Compound & Space group & System & Method & Remark & Result \\
\hline
c-indium(III) oxide & - & fluorine in an interstitial position, overall spin moment 1 μB when the defect charge is 0, 0 μB when it is -1 & r2SCAN meta-GGA & such values missed their lab check & relaxation energy (charge -1, from the geometry of charge 0) 1.52 eV \\
RuTi & Pm$\bar{3}$m, #221 & vacancy-mediated indium diffusion, on the Ti sublattice, in a pair with one Ti vacancy & r2SCAN meta-GGA & - & Bader charge of In (in the lowest state) 0.35 e; magnetic moment of In (in the lowest state) 0 μB; relaxation volume (in the lowest state) -1.4 Å³; shortest In-Ru distance (in the lowest state) 2.70 Å; shortest In-Ti distance (in the lowest state) 3.03 Å \\
I adsorbed on clean Ge(100)-p(2×2) with tilted dimers, 7.8 atoms/nm² & - & removal of one surface atom as GeI3(g), surface area of 1.28 nm² per cell & rev-vdW-DF2//r²SCAN+rVV10 & not checked against measurements; a rebuilt layer, which a real surface needn't reach; an upper bound & removal energy (at the easiest site found, with any ligands taken from the surface) 1.86 eV \\
GaF$_3$(01$\bar{1}$2) plus one GaF$_3$ unit & - & reaction Ga* + 3 F* + 2 HNMe2(g) → GaF(NMe2)2(g) + 2 HF(g) at the added Ga atom (originally bonded to 6 F), surface area of 2.01 nm² per cell & rev-vdW-DF2//r²SCAN+rVV10 & r2SCAN+rVV10 missed its lab check on which materials etch & overall reaction energy per atom removed 2.84 eV \\
added carbon atom in amorphous Ru$_{72}$B$_{28}$ & - & avg. across cells & r²SCAN on a learned potential's geometries & a learned potential made the glass & mean hop length along the easiest endless path 1.4 Å \\
polar o-Hf$_{0.5}$Zr$_{0.5}$O$_2$ with 3.12% of the cations replaced by Sr and 1.56% of the O sites left vacant as compensation & - & (111) epitaxial film, biaxial strain of -2%, alloy modelled by one Zr$_{16}$Hf$_{15}$SrO$_{63}$ SQS, spatially uniform switching via a tetragonal structure & GGA-PBEsol & the same calculation in r2SCAN+rVV10 missed its lab check; the tetragonal structure is distorted; real films switch at far lower fields & intrinsic coercive field from the path's steepest slope (forward) 16.2 MV/cm; intrinsic coercive field from the path's steepest slope (backward) 9.0 MV/cm \\
alpha-Al2O3 & R-3c & C on Al's site next to Ga on Al's site, charge +3, spin 1, about C1 symmetry, nucleus: Al with 6 O at 1.82 to 1.99 Å, 1.88 Å from the atom with the most spin & r²SCAN on HSE06 geometries & the isotropic part lacks core polarization & isotropic ²⁷Al hyperfine coupling a -11.6 MHz; axial ²⁷Al hyperfine coupling b (A∥ = a + 2b) 0.48 MHz \\
h-boron nitride & - & vacancy-magnesium pair (Va$_{\mathrm{N}}$–Mg$_{\mathrm{B}}$), at the measured lattice, charge 0, atom: N with 2 B at 1.37 to 1.40 Å and 1 Mg at 1.90 Å, 1.9 Å from the defect & PBEsol ΔSCF on r²SCAN geometries & such values missed their lab check & core-level N 1s binding-energy shift (relative to the perfect crystal) -2.29 eV \\